Computed values

When an O atom (neighbours Ga at 1.83 Å (which has 4 O), Zn at 1.98 Å (4 O), In at 2.18 Å (3 O); 3.72 Å from the defect) at an O vacancy (charge 0; the missing O was bonded to 3 In; nearest metals In at 1.9 Å, In at 2.0 Å, In at 3.0 Å, Zn at 3.3 Å and In at 3.6 Å) in amorphous InGaZnO4 of low density (4.75 g/cm³) is calculated with LAK on r²SCAN geometries (remark: such values missed their lab check; a learned potential made the glass), the ¹⁷O quadrupolar coupling constant C_Q is 5.13 MHz and the quadrupolar asymmetry parameter η<sub>Q</sub> is 0.42.

When an O atom (bonded to 3 In and 1 Zn; 3.92 Å from the defect) at interstitial H (charge -1; as H on metal; nearest metals In at 1.9 Å, In at 1.9 Å, Zn at 2.8 Å, Zn at 2.9 Å and In at 3.1 Å) in a-InZnO (In:Zn = 5:1) is calculated with r2SCAN (remark: such values missed their lab check; a learned potential made the glass; usually not the lowest form at this charge; includes a lasting rearrangement of the glass; the sign means little, as η is near 1), the ¹⁷O quadrupolar coupling constant C_Q is 1.46 MHz and the quadrupolar asymmetry parameter η<sub>Q</sub> is 0.91.

When an O atom (bonded to 1 In, 2 Ga and 1 Zn; 3.13 Å from the defect) at an O vacancy (charge 0; the missing O was bonded to 1 In, 2 Ga and 1 Zn; nearest metals Ga at 1.6 Å, In at 1.7 Å, Ga at 2.5 Å, Zn at 2.6 Å and In at 3.8 Å) in amorphous In-Ga-Zn oxide (In:Ga:Zn = 1:2:1) is calculated with HSE06 on r²SCAN geometries (remark: such values missed their lab check; a learned potential made the glass), the ¹⁷O quadrupolar coupling constant C_Q is 2.04 MHz.

When an O atom (bonded to 3 In; 2.72 Å from the defect) at an O vacancy holding one H (charge +1; as H on metal; the missing O was bonded to 2 In and 2 Zn; nearest metals Zn at 2.2 Å, In at 2.2 Å, Zn at 2.6 Å, Zn at 2.6 Å and In at 2.7 Å) in amorphous 5:1:6 indium-gallium-zinc oxide is calculated with r2SCAN (remark: such values missed their lab check; a learned potential made the glass), the ¹⁷O quadrupolar coupling constant C_Q is 3.20 MHz and the quadrupolar asymmetry parameter η<sub>Q</sub> is 0.28.

When an O atom (bonded to 4 In; 3.32 Å from the defect) at interstitial H (charge +1; as a hydroxyl; nearest metals In at 2.5 Å, In at 2.6 Å, In at 2.8 Å, In at 2.9 Å and In at 2.9 Å) in amorphous In-Ga oxide (In:Ga = 3:1) is calculated with HSE06 on r²SCAN geometries (remark: such values missed their lab check; a learned potential made the glass; the sign means little, as η is near 1), the ¹⁷O quadrupolar coupling constant C_Q is -1.92 MHz.

When an O atom (bonded to 2 In and 2 Zn; 3.66 Å from the defect) at interstitial H (charge +1; as a hydroxyl; nearest metals In at 2.5 Å, In at 2.5 Å, In at 3.0 Å, In at 3.0 Å and In at 3.0 Å) in amorphous 5:1:3 indium-gallium-zinc oxide is calculated with r2SCAN (remark: such values missed their lab check; a learned potential made the glass), the ¹⁷O quadrupolar coupling constant C_Q is 2.34 MHz and the quadrupolar asymmetry parameter η<sub>Q</sub> is 0.46.

We ran r2SCAN on an O atom (bonded to 1 In, 1 Ga and 1 Zn; 3.20 Å from the defect) at an O vacancy (charge 0; the missing O was bonded to 1 In, 1 Ga and 1 Zn; nearest metals In at 1.9 Å, Zn at 2.0 Å, Ga at 2.0 Å, Zn at 3.2 Å and Zn at 3.3 Å) in amorphous In-Ga-Zn oxide (In:Ga:Zn = 1:1:4) (remark: such values missed their lab check; a learned potential made the glass; it may ionize in a larger cell) and found that its ¹⁷O quadrupolar coupling constant C_Q is 3.47 MHz and its quadrupolar asymmetry parameter η<sub>Q</sub> is 0.83.

When an O atom (bonded to 1 In and 2 Ga; to 2 In without the defect; 2.24 Å from the defect) at interstitial H (charge -1; as H on metal; nearest metals In at 1.7 Å, In at 2.0 Å, Ga at 3.2 Å, Ga at 3.5 Å and In at 3.5 Å) in a-InGaO (In:Ga = 1:1) is calculated with HSE06 on r²SCAN geometries (remark: such values missed their lab check; a learned potential made the glass; usually not the lowest form at this charge; includes a lasting rearrangement of the glass), the ¹⁷O quadrupolar coupling constant C_Q is 5.34 MHz.

When an O atom (bonded to 4 In; 3.11 Å from the defect) at an O vacancy (charge +2; the missing O was bonded to 4 In; nearest metals In at 2.2 Å, In at 2.2 Å, In at 2.7 Å, In at 3.4 Å and In at 3.7 Å) in amorphous 4:1:1 indium-gallium-zinc oxide is calculated with LAK on r²SCAN geometries (remark: such values missed their lab check; a learned potential made the glass; includes a lasting rearrangement of the glass), the ¹⁷O quadrupolar coupling constant C_Q is -1.71 MHz.

When an O atom (bonded to 2 In and 2 Zn; 3.01 Å from the defect) at interstitial H (charge -1; as H on metal; nearest metals Zn at 1.7 Å, In at 2.0 Å, Zn at 2.4 Å, Ga at 3.2 Å and In at 3.2 Å) in amorphous In-Ga-Zn oxide (In:Ga:Zn = 4:2:3) is calculated with LAK on r²SCAN geometries (remark: such values missed their lab check; a learned potential made the glass; usually not the lowest form at this charge), the ¹⁷O quadrupolar coupling constant C_Q is -0.69 MHz.

We ran r2SCAN on an O atom (bonded to 1 In and 3 Zn; to 1 In and 4 Zn without the defect; 3.73 Å from the defect) at an O vacancy holding one H (charge +1; as H on metal; the missing O was bonded to 2 In and 1 Ga; nearest metals In at 2.1 Å, In at 2.4 Å, Zn at 2.6 Å, Ga at 2.7 Å and Zn at 3.1 Å) in amorphous 2:1:1 indium-gallium-zinc oxide (remark: such values missed their lab check; a learned potential made the glass) and found that its ¹⁷O quadrupolar coupling constant C_Q is 1.75 MHz and its quadrupolar asymmetry parameter η<sub>Q</sub> is 0.26.

We ran r2SCAN on an O atom (bonded to 1 In and 3 Zn at 1.95 to 2.07 Å) in amorphous 1:3:6 indium-gallium-zinc oxide (no defects, quench #1) (remark: such values missed their lab check; a learned potential made the glass) and found that its ¹⁷O quadrupolar coupling constant C_Q is -3.54 MHz and its quadrupolar asymmetry parameter η<sub>Q</sub> is 0.27.

We ran LAK on r²SCAN geometries on an O atom (bonded to 2 In and 2 Zn; 3.39 Å from the defect) at interstitial H (charge -1; as H on metal; nearest metals In at 1.9 Å, In at 1.9 Å, In at 3.1 Å, Zn at 3.1 Å and Zn at 3.2 Å) in a-InZnO (In:Zn = 1:2) (remark: such values missed their lab check; a learned potential made the glass; usually not the lowest form at this charge) and found that its ¹⁷O quadrupolar coupling constant C_Q is 1.87 MHz.

We ran r2SCAN on an O atom (bonded to 2 Ga and 1 Zn at 1.83 to 2.00 Å) in amorphous 1:3:2 indium-gallium-zinc oxide (no defects, quench #4) (remark: such values missed their lab check; a learned potential made the glass) and found that its ¹⁷O quadrupolar coupling constant C_Q is 5.66 MHz and its quadrupolar asymmetry parameter η<sub>Q</sub> is 0.32.

We ran r2SCAN on an O atom (bonded to 2 Ga and 1 Zn; 3.50 Å from the defect) at an O vacancy (charge +2; the missing O was bonded to 3 Ga; nearest metals Ga at 2.3 Å, Ga at 2.3 Å, Ga at 2.6 Å, Ga at 2.8 Å and Ga at 3.5 Å) in a-GaZnO (Ga:Zn = 5:1) (remark: such values missed their lab check; a learned potential made the glass) and found that its ¹⁷O quadrupolar coupling constant C_Q is 5.81 MHz and its quadrupolar asymmetry parameter η<sub>Q</sub> is 0.13.

We ran r2SCAN on an O atom (bonded to 4 In; 3.62 Å from the defect) at interstitial H (charge -1; as a hydroxyl; nearest metals Zn at 2.0 Å, In at 2.4 Å, In at 2.7 Å, In at 2.7 Å and In at 3.0 Å) in a-InZnO (In:Zn = 1:1) (remark: such values missed their lab check; a learned potential made the glass; metals trap two of the electrons, and in HSE06 such forms are almost never as stable as charge +1; the sign means little, as η is near 1) and found that its ¹⁷O quadrupolar coupling constant C_Q is 2.74 MHz and its quadrupolar asymmetry parameter η<sub>Q</sub> is 0.97.